Computed values

crystal & symmetry & case & theory & remark & result \\
\hline
alpha-quartz SiO2 & P3221 & As on Si's site next to Mg on Si's site, charge 0, spin 1/2, about C1 symmetry, nucleus: As with 4 O at 1.62 to 1.70 Å, part of the defect, 4.19 Å from the atom with the most spin & HSE & HSE06, which gave the structure, may spread the hole too far & ⁷⁵As NQCC -91.9 MHz; quadrupolar asymmetry parameter ηQ 0.19; spin density integrated over the atom's Voronoi cell 0.000 electrons \\
gallium arsenide (GaAs) & - & F_{As}, charge +1, spin 1/2, about Cs symmetry, nucleus: As with 4 Ga at 2.45 to 2.48 Å, 2.48 Å from the atom with the most spin & PBEsol on HSE06 geometries & this charge is never the stable one & ⁷⁵As NQCC 22.6 MHz; spin density integrated over the atom's Voronoi cell 0.035 electrons \\
silicon (Si) & - & As_{Si}–Pt_{Si} complex, charge 0, spin 1/2, about Cs symmetry, nucleus: As with 3 Si at 2.37 to 2.38 Å and 1 Pt at 2.43 Å, part of the defect, 2.43 Å from the atom with the most spin & PBEsol on HSE06 geometries & - & ⁷⁵As NQCC -103 MHz; spin density integrated over the atom's Voronoi cell 0.017 electrons \\
alpha-Al2O3 & R-3c & As on Al's site, charge +1, spin 1/2, about C3 symmetry, nucleus: As with 6 O at 1.93 to 2.00 Å, part of the defect and with the most spin & r²SCAN on HSE06 geometries & this charge is never the stable one & ⁷⁵As NQCC 5.76 MHz; spin density integrated over the atom's Voronoi cell 0.286 electrons \\